Computed values

Compound & System & Theory & Remark & Transition-state Bader charge of the reacting Ga atom [e] & Transition-state Bader charge of the reacting F atom [e] & Transition-state Bader charge of the reacting Al atom [e] & Transition-state Bader charge of the reacting C atom [e] \\
\hline
GaN(0001) with F:Ga(top) = 3:4 & ligand transfer F* + AlCl(CH3)2 → CH3* + AlFCl(CH3), which hands CH3 to a top Ga atom (originally bonded to 3 N and 3 F), in-plane supercell area: 1.40 nm2 & r2SCAN+rVV10 & the polar slab has an unscreened field & 1.57 & -0.76 & 2.45 & -0.54 \\